- the reaction CF3C(O)O* → CF3CO* + O* on Ir(100): harmonic transition-state theory on r²SCAN+rVV10//rev-vdW-DF2 (remark: the same calculation in rev-vdW-DF2 missed its lab check on barriers) log10 of the forward rate coefficient in s⁻¹ at 200 °C 7.5, log10 of the forward rate coefficient in s⁻¹ at 300 °C 8.4, log10 of the forward rate coefficient in s⁻¹ at 400 °C 9.0, log10 of the reverse rate constant in s⁻¹ at 300 °C, per site at unit coverages 5.9
- short-circuited capacitor of tetragonal P42/nmc Hf0.5Zr0.5O2(100) with N-terminated TiN(111) electrodes, 8 cation planes thick, ordered alloy, clamped to the polar phase's lattice, pseudocubic indices, fourfold axis in the plane along the polar phase's long axis, rock-salt TiN strained to fit the film, abrupt single-domain model, at the wider of its two interfaces: r²SCAN+rVV10 (remark: not checked against measurements; the film didn't stay uniform, so its phase and any polarization are only the starting ones; an electrode reconstructed; the film reconstructed here) density of atomic contacts across the interface between film-side Hf and electrode-side Ti 10.1 per nm², minimum d(Hf–Ti) across the interface (film Hf, electrode Ti) 2.97 Å, mean separation of film Hf and electrode Ti atoms in contact across the interface 3.45 Å, density of atomic contacts across the interface between film-side Zr and electrode-side Ti 3.8 per nm², minimum d(Zr–Ti) across the interface (film Zr, electrode Ti) 3.51 Å, mean separation of film Zr and electrode Ti atoms in contact across the interface 3.53 Å
- Ta diffusion along the coincidence interface of Mo(110) with β-Si3N4(0001), matched at 15:2 surface cells, rotated by 19.5°, Si3N4 strained by 3.6% and 1.5%: DFT (PBEsol) (remark: the same calculation in r2SCAN missed its lab check; an idealized interface) segregation energy relative to the most stable site in bulk Mo (negative = favourable) -0.33 eV
- amorphous In-Zn oxide (In:Zn = 2:1), In atom (bonded to 6 O; 3.79 Å from the defect) at an O vacancy holding one H (charge -1; as H on metal; the missing O was bonded to 3 In; nearest metals In at 1.8 Å, In at 2.1 Å, In at 2.7 Å, In at 3.5 Å and In at 3.6 Å): r2SCAN meta-GGA (remark: not checked against measurements; a learned potential made the glass; it may ionize in a larger cell; metals trap two of the electrons, and in HSE06 such forms are almost never as stable as charge +1; without the cell's charged background, about 0.2 eV higher per unit of positive charge; with the core hole its sign may differ) initial-state In 1s core-level shift (CLS) from the mean In binding energy in the defect-free film 0.11 eV, initial-state In 1s core-level shift (CLS) from the same atom's binding energy in the pristine structure -0.04 eV
- H-covered Si(111) with one adatom bound to each topmost Si, etch step (*Si)Ge(OH)3 + H(g) → *Si• + GeH(OH)3(g) (H• breaking the last Ge-Si back bond, from the Ge side), 1.15 nm² cell: rev-vdW-DF2//r²SCAN+rVV10 (remark: not checked against measurements) overall reaction energy (isolated reactants to isolated products) -0.71 eV, ΔE (separated reactants → adsorbed products) -1.02 eV, desorption energy of the gas-phase product 0.31 eV
- amorphous Ta2O5 surface at a coverage of 4.7 OH per nm², O atom (bonded to H and C, and to Ta of the surface) of intact adsorbed MeOH, coverage 0.79 per nm²: r²SCAN ΔSCF on r²SCAN+rVV10 geometries (remark: not checked against measurements; one small patch, and a learned potential made the glass; the surface is metastable, as it has a lower form) O 1s core-level shift relative to O bonded to H and C in gas-phase methanol -0.30 eV, initial-state part of the O 1s shift (relative to O bonded to H and C in gaseous MeOH) 1.61 eV, final-state (screening) part of the O 1s shift (relative to O bonded to H and C in gaseous MeOH) -1.91 eV
- amorphous gallium zinc oxide with an atomic Ga:Zn ratio of 1:2, Ga atom (bonded to 4 O; 3.30 Å from the defect) at interstitial H (charge -1; as a hydroxyl; nearest metals Zn at 2.4 Å, Zn at 2.4 Å, Zn at 2.7 Å, Zn at 2.9 Å and Ga at 3.3 Å): HSE06 on r²SCAN geometries (remark: such values missed their lab check; a learned potential made the glass; metals trap two of the electrons, and in HSE06 such forms are almost never as stable as charge +1; includes a lasting rearrangement of the glass; the sign means little, as η is near 1) quadrupole interaction constant C_Q of the ⁷¹Ga nucleus -6.7 MHz
- bare TiN(100), surface Ti atom (bonded to 5 N, and to Zn of the adsorbate; level with the adsorbate-free surface's top heavy atom; one of 2 alike) beside the adsorbed product of the step ZnEt2 → ZnEt* + Et*, coverage 0.86 per nm²: RPBE ΔSCF on r²SCAN+rVV10 geometries (remark: its lab check passed, but had no case like this; its calibration, in a metal, may not carry over; the product may have lower forms) Ti 2p3/2 core-level binding energy relative to E_F (calibrated against one experimental peak) 454.70 eV
- single Os adatom on a MoTe2 monolayer: r²SCAN+rVV10 (remark: this method missed its lab check on barriers; the adatom is metastable, as it's lower once it enters or rearranges the surface) hopping diffusion barrier E_hop along the lowest-barrier direction 1.444 eV
- TiCl4 adsorbed on the CH3CH(CH2)CH3-precovered Al-terminated Al3Ti(110) surface (3.6 CH3CH(CH2)CH3/nm²), 1.4 nm² cell: rev-vdW-DF2 (remark: this method missed its lab check on clean surfaces; it binds differently on the clean surface) adsorption energy penalty vs. the clean surface (positive = weaker binding) 1.75 eV
- near-interface arsenic vacancy in the Al2O3/Ga-terminated GaAs(001) stack, 1.7 Å into the GaAs from interface 1, the upper cation-terminated (001) face of GaAs against Al2O3, at a site bonded to 4 Ga, Fermi level at the VBM of GaAs, against grey As: r2SCAN meta-GGA (remark: one site in one model; the defect moves or rebonds away from this site; not checked against measurements) defect formation energy in charge state -2 4.81 eV, defect formation energy in charge state -3 5.30 eV
- the reactant complex of the gas-phase insertion WH2Cp2 + GeH2 → WH(GeH3)Cp2, singlet: ωB97X-D3(BJ) interatomic distance R(W-H) for the bond cleaved during the reaction 1.75 Å, Mayer bond order of the W–H bond broken in the reaction 0.63, tungsten–germanium distance for the bond that the reaction forms 3.06 Å, tungsten-germanium bond order from Mayer analysis for the bond that the reaction forms 0.49, germanium–hydrogen distance for the bond that the reaction forms 1.90 Å, germanium-hydrogen bond order from Mayer analysis for the bond that the reaction forms 0.27